First-principles data

- am-InGaZnO<sub>4</sub>, Zn atom (bonded to 5 O; 3.80 Å from the defect) at an O vacancy holding one H (charge -1; as H on metal; the missing O was bonded to 1 In and 3 Ga; nearest metals Ga at 2.0 Å, Ga at 2.2 Å, Ga at 2.5 Å, In at 2.5 Å and In at 2.9 Å): r2SCAN meta-GGA (remark: not checked against measurements; a learned potential made the glass; metals trap two of the electrons, and in HSE06 such forms are almost never as stable as charge +1; without the cell's charged background, about 0.2 eV higher per unit of positive charge; with the core hole its sign may differ) Zn 1s binding energy shift in the initial-state approximation, relative to the Zn mean in the pristine film -0.25 eV, initial-state ΔBE(Zn 1s) vs. the same atom without the defect -0.05 eV
- 4H-SiC, substitutional chlorine impurity at the carbon site neighboring interstitial fluorine, 4H polytype, 0 charge state, C site with 4 Si neighbors at 1.88–1.90 Å: r2SCAN meta-GGA (remark: such values missed their lab check) C 1s binding energy shift from the defect-free crystal in the initial-state approximation, for one atom 2.7 Å from the defect centre (lower value of 2 site types at this distance) -0.13 eV, initial-state C 1s core-level binding energy shift relative to the pristine crystal for an atom 2.7 Å from the defect center (higher value of 2 inequivalent site types at that distance) 0.30 eV, C 1s binding energy shift from the defect-free crystal in the initial-state approximation, for one atom 2.8 Å from the defect centre (lower value of 2 site types at this distance) -0.21 eV, initial-state C 1s core-level binding energy shift relative to the pristine crystal for an atom 2.8 Å from the defect center (higher value of 2 inequivalent site types at that distance) -0.09 eV, C 1s initial-state CLS (binding-energy scale, perfect-crystal reference) of one atom at a distance of 3.1 Å from the defect centre 0.46 eV, C 1s initial-state CLS (binding-energy scale, perfect-crystal reference) of one atom at a distance of 3.2 Å from the defect centre 0.45 eV
- reaction NbHCp2* → NbH(Cp)* + (Cp)* on Si-terminated NbSi2(10-12): optB88-vdW//rev-vdW-DF2 (remark: this method puts whole depositions too far uphill) reaction energy with each species adsorbed separately -0.95 eV
- the gas-phase dissociative electron attachment e⁻ + InHEt2 → InEt2⁻ + H: B2GP-PLYP-D3(BJ)//ωB97X-D3(BJ) (remark: not checked against measurements) thermochemical onset at 0 K 1.62 eV
- the reaction SiH2I2* → SiH2I* + I* on Ni-terminated δ-Ni2Si(100) (axes b < a < c): harmonic transition-state theory on r2SCAN+rVV10//rev-vdW-DF2 (remark: the same calculation in rev-vdW-DF2 missed its lab check on barriers; a pose with a barely broken bond is lower; it probably has a faster way to split) log10 of the site-normalized backward rate constant in s⁻¹ at unit coverages, 300 °C -1.4
- adsorbed Al(N(CH<sub>3</sub>)<sub>2</sub>)2I on the Al-terminated (110) surface of γ-TiAl: RPBE//rev-vdW-DF2 (remark: the same calculation in rev-vdW-DF2 missed its lab check) adsorption energy (negative values indicate binding) -1.40 eV, formation energy with Al(s), CH<sub>4</sub>(g), NH<sub>3</sub>(g), HI(g) and H<sub>2</sub>(g) as reference species 1.90 eV
- (31-42) twin boundary in A3 Os: DFT (PBEsol) (remark: not checked against measurements) ideal work of separation 5.94 J m⁻²
- α-quartz SiO<sub>2</sub> (space group P3<sub>2</sub>21, No. 154), substitutional arsenic impurity at the oxygen site: G₀W₀@r2SCAN + r2SCAN relaxation energies (remark: an unsure finite-size correction; the host's gap may be too narrow; not converged with the cell's size; not checked against measurements) trap level E<sub>t</sub> − E<sub>v</sub> (3+/2+) 2.10 eV, trap level E<sub>t</sub> − E<sub>v</sub> (2+/+) 3.02 eV
- clean 2×1-reconstructed Si(001) surface, band of the antisymmetric stretch of H bonded to Ge and Si (one mode per cell) at the reacting site after the step Ge2H6(g) → Ge2H5* + H* (at neighbouring atoms of two dimers in one row (bare Si and bare Si)), A<sub>cell</sub> = 2.4 nm²: DFT (PBEsol) (remark: not checked against measurements; the product may have lower forms) out-of-plane IR intensity per cell 160 km/mol
- the reaction AlH3F* + WOF3* → WHOF3* + AlH2F* on W(110): optB88-vdW//rev-vdW-DF2 (remark: this method puts whole depositions too far uphill) reaction energy with each species adsorbed separately 0.78 eV
- gas-phase dissociative ionization e⁻ + MoCl4(PMe3) → MoCl4⁺ + PMe3 + 2 e⁻: ωB97M-V//ωB97X-D3(BJ) (remark: not checked against measurements) thermochemical onset at 0 K 10.41 eV
- hexagonal VN (space group P-6m2, No. 187), interstitial cobalt diffusion: optB86b-vdW on r2SCAN geometries (remark: not checked against measurements) barrier to long-range 3D migration 2.63 eV, solution energy at the highest saddle point, relative to bulk Co 9.73 eV
- the gas-phase reaction CoCp(C2H4)2 + H2 → CoH(C2H4)2 + CpH: transition-state theory on ωB97M(2)//PBE0-D3(BJ) (remark: not checked against measurements; the saddle lies below the separated products; far from the other functionals; a ground state's spin is unsure; the products need a change of spin; oxidative addition wasn't searched) log10(k<sub>obs</sub>/s⁻¹) under pseudo-first-order conditions, 100 Pa co-reactant, 200 °C -28.4, log10(k<sub>obs</sub>/s⁻¹) under pseudo-first-order conditions, 100 Pa co-reactant, 300 °C -22.6, log10(k<sub>obs</sub>/s⁻¹) under pseudo-first-order conditions, 100 Pa co-reactant, 400 °C -18.5
- zinc-blende InP, substitutional hydrogen impurity at the phosphorus site, charge state +2, off-center H, free-carrier scattering neglected, defect concentration 1×10²⁰ cm⁻³: r2SCAN + T-matrix and Boltzmann transport (remark: this method missed its lab check on dopants that give free carriers) lattice thermal conductivity κ<sub>L</sub> at 300 K in the mass-only approximation for defect scattering 56.7 W m-1 K-1
- aqueous conversion of [In(C10H12N2O8)(H2O)2]⁻ (dodecahedral, singlet, ligand bound by 2 amine N and 4 carboxyl O) to [In(C10H12N2O8)]⁻ (octahedral, singlet, ligand bound by 2 amine N and 4 carboxyl O), balanced by liquid water; ligand, in any protonation state: ethylenediaminetetraacetate: LC-ωPBE-D3(BJ)/SMD//B3LYP-D4 with no outer waters (remark: not checked against measurements) change in standard Gibbs free energy at 25 °C -18.8 kJ mol⁻¹
- gaseous IrO2Br, name: bromodioxoiridium: ωB97M-V without VV10//ωB97X-D3(BJ) (remark: not checked against measurements) electronic contribution to the mean static polarizability 9.38 Å³